Simulation summary

rev-vdW-DF2//r2SCAN+rVV10 predicts that the reaction Al* + 3 F* + 3 Ga(NMe2)3(g) → Al vacancy + Al(NMe2)3(g) + 3 GaF(NMe2)2(g) at a top Al atom (originally bonded to 6 F) on α-AlF3(01-12) at its sixfold site (1.92 nm² cell) (remark: r2SCAN+rVV10 missed its lab check on which materials etch) has a net reaction energy per atom removed of 5.76 eV.

transition-state theory on HSE06-D3(BJ)//r2SCAN+rVV10 with a ωB97M-V cluster correction gives the reaction O-H* + GaCl3 → O-GaCl2* + HCl (first ligand exchange) on α-cristobalite SiO2(101) with 4.9 single silanols per nm² (1.63 nm² cell) (remark: r2SCAN+rVV10 missed its lab check on barriers) a log10 reaction rate (s⁻¹ per free site, from the gas, 1 Torr, 400 °C) of 4.1, a log10 of the first-order rate constant in s⁻¹ for barrier crossing from the adsorbed state at 100 °C of 1.8, a log10 of the first-order rate constant in s⁻¹ for barrier crossing from the adsorbed state at 200 °C of 4.0, a log10 of the first-order rate constant in s⁻¹ for barrier crossing from the adsorbed state at 300 °C of 5.5 and a log10 of the first-order rate constant in s⁻¹ for barrier crossing from the adsorbed state at 400 °C of 6.5.

DD-RSH-CAM gives the oxygen interstitial in cubic ordered Mg0.25Zn0.75Se [P-43m] (alloy with an ordered atomic arrangement) (remark: a lower state may be missing; this method missed its lab check) a q_max (stable charge states) of 1 e and a lowest stable net charge of -2 e.

r2SCAN meta-GGA predicts that an O atom (bonded to 3 In and 1 Ga; 3.80 Å from the defect) at an O vacancy (charge 0; the missing O was bonded to 2 In and 1 Ga; nearest metals In at 1.5 Å, In at 2.0 Å, Ga at 2.1 Å, Ga at 3.2 Å and Zn at 3.4 Å) in non-crystalline In–Ga–Zn oxide with [In]:[Ga]:[Zn] = 2:1:2 (remark: not checked against measurements; a learned potential made the glass; with the core hole its sign may differ) has an O 1s binding energy shift without final-state effects, relative to the O average in the defect-free film of 0.12 eV and a defect-induced initial-state shift in the O 1s binding energy of the same atom of 0.33 eV.

LAK on r2SCAN geometries gives an O atom (bonded to 2 Ga and 1 Zn; 2.86 Å from the defect) at an O vacancy (charge +2; the missing O was bonded to 2 Ga and 1 Zn; nearest metals Zn at 2.2 Å, Ga at 2.9 Å, Ga at 3.4 Å, Ga at 3.4 Å and Zn at 3.4 Å) in Ga-Zn-O in the amorphous phase (Ga:Zn at. ratio 2:1) (remark: such values missed their lab check; a learned potential made the glass; includes a lasting rearrangement of the glass; the sign means little, as η is near 1) a nuclear quadrupole coupling constant C_Q of ¹⁷O of 3.43 MHz.

r2SCAN meta-GGA predicts that an O atom (bonded to 1 In and 2 Ga; 2.98 Å from the defect) at interstitial H (charge -1; as H on metal; nearest metals Ga at 1.6 Å, In at 2.1 Å, Ga at 2.8 Å, Ga at 2.8 Å and Ga at 2.8 Å) in In-Ga-O in the amorphous phase (In:Ga at. ratio 1:2) (remark: not checked against measurements; a learned potential made the glass; usually not the lowest form at this charge; without the cell's charged background, about 0.2 eV higher per unit of positive charge; with the core hole its sign may differ) has an O 1s binding energy shift without final-state effects, relative to the O average in the defect-free film of 0.24 eV and a defect-induced initial-state shift in the O 1s binding energy of the same atom of -0.09 eV.

HSE06 hybrid DFT predicts that a Si atom (bonded to 4 N at 1.69 to 1.89 Å; 2.8 Å from the defect's centre; 0.9 Å into the amorphous Si2N2O from the interface) at an N vacancy (charge +1; 3.2 Å into the amorphous Si2N2O from the interface) in a stack of Si(001)–Si2N2O interface (remark: one small model of the interface) has a q_IAO(Si) in the ground state of 1.46 e.

PBE0-D3(BJ)/SMD//B3LYP-D4 with 12 explicit outer waters gives the one-electron reduction of aqueous [TiCl5(H2O)]⁻ to [TiCl5(H2O)]²⁻ (remark: the method's mean absolute error on like measurements is 0.19 V) a standard reduction potential vs. SHE of 0.41 V.

PBE0-D3(BJ)//ωB97X-D3(BJ) gives the gas-phase dissociative electron attachment e⁻ + BMe2(tBu) → BMe2 + tBu⁻ (remark: not checked against measurements) a thermochemical threshold at 0 K of 3.98 eV.

rev-vdW-DF2 predicts that the dissociation of adsorbed N2O into adsorbed N2 and O on PF3-precovered Ir(111) (2.9 PF3 per nm²) (surface cell area 1.03 nm²) (remark: this method missed its lab check on clean surfaces' barriers) has a forward barrier Ea,fwd, referenced to the adsorbed reactant of 0.10 eV, an activation energy of the reverse reaction from the separately adsorbed products of 2.27 eV, an apparent activation barrier, referenced to the gas-phase reactant of -0.53 eV and a change in transition-state energy from the clean surface, with both energies relative to the gas of -0.01 eV.

r2SCAN meta-GGA predicts that the Σ99 (771)[1-10] symmetric tilt grain boundary in fcc Cu (pulled along its normal at 0 K with the lateral lattice held, 66-site bicrystal 2.5 Å across at its narrowest with boundaries 12 Å apart, 450 eV cutoff, strain counted from the clean bicrystal's length) (remark: a lower structure of the boundary exists; not fully relaxed) has a largest interstitial hole radius at 27% strain, measured to the nearest atom centre of 4.1 angstrom and a maximum transverse slip between neighbouring atoms at 27% strain of 3.1 angstrom.

r2SCAN with HSE06 band edges gives Rh on Zn's site in Zn4SeS3 [P-43m] (an ordered alloy) (remark: such peaks were too low in GaN) a PL band maximum ħω_max for radiative capture of a VBM hole in charge state -1 of 1.77 eV.

RPBE//rev-vdW-DF2 gives dissociation of Al(Me-amd)I2* into AlI2* and Me-amd* on Ni2Al3(10-11) with Al termination (Me-amd: N,N'-dimethylacetamidinate) (remark: only an estimate, as no saddle converged) an apparent activation barrier, referenced to the gas-phase reactant of 0.51 eV.

B3LYP-D4/C-PCM predicts that the first transition state in the aqueous oxidation of the Si-Si bond of SiH2F-SiH3 (a cluster model of silicon) by H2O2 with NH3 (3 further explicit waters, etchant at 1 mol/L, its parts already together, multistep oxidation; at this point: Si-O forms and 2 H transfers) has a Si-Si bond distance (bond to the leaving group) of 2.357 angstrom, an absolute value of the imaginary frequency of 988 1/cm, a length of the forming Si–O bond of 2.118 angstrom and an angle between the incoming and leaving groups at the reaction center of 85 deg.

rev-vdW-DF2 gives Sc in place of one Ti atom 5.1 Å below the Si/Ti-terminated TiSi(210) surface (axes b < c < a) (remark: this method missed its lab check on pure metals) a substitution energy of Sc for Ti relative to bulk Sc and bulk Ti of 0.18 eV.

r2SCAN meta-GGA gives Cl on O's site next to Zn on Cu's site in Cu2O [Pn-3m] (charge 0) (remark: such values missed their lab check, which had only other elements) an initial-state Cu 2p BE shift vs. the perfect crystal (avg. of 2 atoms, 1.8 Å from defect center) of -0.29 eV, an initial-state Cu 2p BE shift vs. pristine bulk (one atom, 2.4 Å from defect center) of -0.59 eV, an initial-state Cu 2p BE shift vs. pristine bulk (one atom, 3.3 Å from defect center) of 0.14 eV, an initial-state Cu 2p core-level binding-energy shift relative to the perfect crystal (single atom 3.4 Å from the defect center, lower value of the 2 inequivalent sites at that distance) of 0.13 eV, an initial-state ΔEB(Cu 2p) w.r.t. perfect crystal (one atom at r = 3.4 Å from defect center, higher-valued of 2 site types at this r) of 0.47 eV and an initial-state Cu 2p BE shift vs. pristine bulk (one atom, 3.5 Å from defect center) of 0.53 eV.

r2SCAN meta-GGA gives a barium substitutional on hafnium next to the hydrogen interstitial in monoclinic HfO2 [P2_1/c] (charge -1, atom: Ba with 7 O at 2.35 to 2.62 Å and 1 H at 2.84 Å, part of the defect) a ground-state q_Bader(Ba) of 1.57 e.

r2SCAN on r2SCAN+rVV10 geometries gives Si in place of Hf at the 180° domain wall on (010) in polar orthorhombic (Pca21) HfO2 (with the tetragonal pattern kept and the polar layers in register, at -2% biaxial strain across the polar axis, charge 0, defect at (0, 0, 0) of the non-polar parent's cell, one defect per 52 Å² of wall, wall moving with oxygen staying in its cation tetrahedron) (remark: not checked against measurements) an activation energy for motion of an equal area of pristine domain wall of 0.190 eV.

r2SCAN+rVV10 predicts that lanthanum-doped ZrO2, antipolar orthorhombic phase (Pbca), 6.25% of cation sites doped, 1.56% of oxygen sites vacant as compensation (coherent with the (111) plane of the polar phase at -1% biaxial strain, in its own most stable orientation, one SQS supercell (Zr30La2O63)) has a Bader charge of La (average) of 2.13 e, a Bader charge of Zr (average) of 2.68 e and a Bader charge of O (average) of -1.34 e.

one-shot HSE06 on r2SCAN+rVV10 orbitals and geometries gives an unsupported ultrathin film of rutile-phase GeO2 (P42/mnm) consisting of 6 cation planes parallel to (101) (2×1 in-plane cell, uptake of 5 HF per face per 46 Å²) (remark: not checked against measurements; some molecules are loosely bound and turn easily; sensitive to the arrangement of H; the k-mesh can miss a band edge) an ionization potential (IP) at the face with the higher vacuum level of 9.11 eV, an E_vac − E_VBM at the surface with the lower E_vac of 8.60 eV, an E_vac − E_CBM at the surface with the higher vacuum level of 5.00 eV, an electron affinity Eea of the termination with the lower vacuum energy of 4.48 eV and a calculated VBM–CBM gap (counting any surface states) of 4.1 eV.

r2SCAN+rVV10 gives the etch step *Ta + *OH + HCl(g) + H2O(g) → *Ta-Cl + H2O(g) + H2O(g) (HCl turning OH into H2O, with H2O as the proton's relay) on amorphous Ta2O5 with a surface OH density of 4.7 nm⁻² (before the step the site Ta has bonds to O of 1.90, 1.90, 1.90, 2.04, 2.09 and 2.10 Å, 1.27 nm² slab cell) (remark: one patch of a glass that a learned potential made; the surface is metastable, as it has a lower form) a d(Ta–Cl) of the new bond in the product of 2.48 angstrom.

r2SCAN meta-GGA predicts that Li/Ta co-doped rocksalt GaN with 8.33% Li and 8.33% Ta on the cation sites (relaxed lattice parameters and positions (zero stress), one Ga40Li4Ta4N48 SQS, no configurational averaging) (remark: the same calculation in r2SCAN+rVV10 missed its lab check) has a ΔE relative to wurtzite of 588.5 meV per formula unit.

r2SCAN+rVV10//rev-vdW-DF2 predicts that Si2H6* → SiH3SiH2* + H* on F-precovered, Si-terminated tetragonal MoSi2(112) (16.9 F/nm²) (surface cell area 1.24 nm²) (remark: the same calculation in rev-vdW-DF2 missed its lab check on clean surfaces' barriers; the surface itself rearranges; the layer has a lower arrangement that the search missed; the layer rearranges into a higher form than its reference, and a lower one may exist; may include a further rebuilding of the surface) has a forward barrier Ea,fwd, referenced to the adsorbed reactant of 1.12 eV.

TASK predicts that Sn on Zn's site with added H near the interface of amorphous Al2O3 on ZnO(11-20) (2.3 Å into the ZnO from interface 1) (remark: one site in one model; shallow levels aren't counted) has a charge state with minimum formation energy at the ZnO VBM of 3 e and a q (EF at ZnO CBM) of 1 e.

r2SCAN meta-GGA predicts that an In atom (bonded to 6 O; 3.62 Å from the defect) at an O vacancy (charge +2; the missing O was bonded to 4 In; nearest metals In at 2.1 Å, In at 2.4 Å, In at 2.6 Å, In at 3.1 Å and In at 3.1 Å) in amorphous In-Zn oxide (In:Zn = 5:1) (remark: such values missed their lab check, which had only other elements; a learned potential made the glass) has a nuclear quadrupole interaction constant C_Q(¹¹⁵In) of -231 MHz and an EFG asymmetry parameter η of 0.40.

r2SCAN ΔSCF predicts that an O atom (bonded to 3 Al at 1.71 to 1.91 Å; 2.6 Å from the defect's centre; 5.3 Å into the amorphous Al2O3 from the electrode's outer plane) at an O vacancy (3.8 Å into the amorphous Al2O3 from the electrode's outer plane) in a stack of metal-insulator-metal stack (amorphous Al2O3, W(110) electrodes, O excess of 6.2 atoms/nm²) (remark: atoms' shifts narrowly missed their lab check; one small model of the interface; the stack has a lower, rebuilt form; includes a wider rearrangement of the stack; a lower structure may be missing; the oxide's binding energies are probably too high) has an O 1s CEBE (zero at EF, scale calibrated to one measured line) of 532.60 eV.

RPBE//r2SCAN+rVV10 predicts that the ligand transfer F* + GeCl4 → Cl* + GeFCl3, which hands Cl to a top Ga atom (originally bonded to 3 F and 2 O) on fluorinated beta-Ga2O3(010), 11.6 F/nm² (1.37 nm² surface cell) (remark: not checked against measurements; the ligand ends on another atom; the surface is metastable, as it has a lower form) has a reaction energy from the strongest-bound state located to the separated products of -0.39 eV.

r2SCAN meta-GGA predicts that a single S atom inserted into amorphous TiSi (in one cell, at the highest saddle of the easiest endless path, with nearby atoms Ti 2.26, Si 2.29, Ti 2.33, Ti 2.39, Ti 2.51, Ti 2.83 Å away) (remark: a learned potential made the glass) has an atoms-in-molecules (AIM) net charge on the S atom of -1.52 e, an approximate volume change per added S atom of 24.4 Å³ and a largest displacement magnitude among host atoms (on Si) of 1.41 angstrom.

r2SCAN+rVV10 predicts that the etch step (*Ge)SiH2F → *GeF + SiH2(g) (SiH2 leaving) on Ge(111), with one H on each top Ge atom (1.25 nm² cell) (remark: other bonds change too; the saddle covers only part of the step) has a ΔZPE for the barrier (transition state minus initial state) of -0.08 eV.

ωB97M-V//r2SCAN+rVV10 predicts that O3 on chlorinated α-Al2O3(0001) (terminal Cl: 5.1 nm⁻², bridging OH: 5.1 nm⁻²) (associative (non-dissociative) adsorption at 0.73 nm⁻²) (remark: not checked against measurements) has an adsorption energy E_ads (negative = exothermic) of -0.35 eV.

r2SCAN meta-GGA predicts that a Ga atom (bonded to 4 O; 3.29 Å from the defect) at interstitial H (charge -1; as a hydroxyl; nearest metals Zn at 2.5 Å, Zn at 2.6 Å, Zn at 3.0 Å, Ga at 3.0 Å and Zn at 3.2 Å) in amorphous Ga-Zn oxide (Ga:Zn = 1:1) (remark: not checked against measurements; a learned potential made the glass; metals trap two of the electrons; without the cell's charged background, about 0.2 eV higher per unit of positive charge; with the core hole its sign may differ) has a Ga 1s binding energy shift without final-state effects, relative to the Ga average in the defect-free film of -0.25 eV and a defect-induced initial-state shift in the Ga 1s binding energy of the same atom of -0.03 eV.

ωB97M-V/SMD//B3LYP-D4 gives the cleavage of the Si–Si bond in the Si cluster model SiH2(SiH3)-SiH3 by HF in water (2 additional explicit H₂O, etchant at 1 mol L⁻¹, associative reaction path) (remark: this method missed its lab check) a gas-phase electronic component of the free-energy barrier at 25 °C of 145.3 kJ/mol, an implicit-solvent correction to the activation free energy at 25 °C of -76.3 kJ/mol, a zero-point energy contribution to the Gibbs free energy of activation at 25 °C of 3.4 kJ/mol, a thermal enthalpy correction to ΔG‡ (excluding ZPE) at 25 °C of -0.5 kJ/mol and an activation entropy term −TΔS‡ at 25 °C of 48.3 kJ/mol.